First-principles data

| Compound | Space group | Case | Functional | Remark | Result |
|---|---|---|---|---|---|
| barium hexafluorogermanate (BaGeF6) | Fm-3m | on the lattice of BaSnF6 | HSE06 | - | calculated bandgap 8.16 eV |
| SrCaZnAs$_{2}$ | Cmc2$_{1}$, No. 36 | (100) in-plane biaxial strain of +0.8% | HSE06 | - | unit-cell edge length a 4.267 Å; cell parameter along the b axis 16.80 Å; lattice parameter c 7.145 Å; density ρ 4.447 g/cm^3; mean nearest-neighbor separation 2.761 Å; shortest As–neighbor distance in the first coordination shell 2.541 Å |
| ordered GaP$_{0.25}$As$_{0.75}$ | I-42m, No. 121 | - | r2SCAN | - | K$_{0}$ 76 GPa |
| HfTi3Si2C6 | P3m1 | - | r2SCAN | doubtful | mean high-frequency relative permittivity 13.59; directionally averaged long-wavelength refractive index 3.686 |
| ordered Ga$_{0.75}$Al$_{0.25}$P$_{0.25}$As$_{0.75}$ | R3m, No. 160 | P = 2 GPa | HSE06 | - | relative volume change -2.445 % |
| Na3PSe4 | Pmn21 | on the lattice of Ag3PSe4 | PBEsol | - | min. optical phonon freq. at Γ (imag. as negative) 13.36 1/cm |
| ordered Cs$_{2}$AuP$_{0.5}$As$_{0.5}$ | Amm2, No. 38 | - | r2SCAN | without LO-TO splitting | ω$_{max}$(Γ) 288 1/cm |
| CrPdNi4 | F-43m | on the lattice of WPdNi4 | r2SCAN+rVV10 | - | magnetic moment per atom 1.02 μ_B/atom |
| Ru$_{3}$PtAl$_{4}$ | Pmmm, No. 47 | - | HSE12s | - | atomic volume 13.2 Å3/atom |
| Cd$_{4}$MgZnSe$_{5}$Te | Cm, No. 8 | (001) in-plane biaxial strain of -1% | PET-OMat-S (machine-learned potential) | without LO-TO splitting | ω$_{max}$(Γ) 286 1/cm |
| MgZnGe | F-43m, No. 216 | - | GAM | - | near-Fermi-level density of states (DOS, window half-width ≈ 0.2 eV) 0.256 states/eV per atom; average electron speed at the Fermi level 9.075 10⁵ m/s; shear modulus (VRH average) 17.94 GPa; VRH Young's modulus 47.01 GPa; C$_{11}$ 57.55 GPa; C$_{12}$ 33.17 GPa |
| PbCdSe$_{2}$ | R3m, No. 160 | - | LDA | - | effective mass of electrons 0.24 m0 |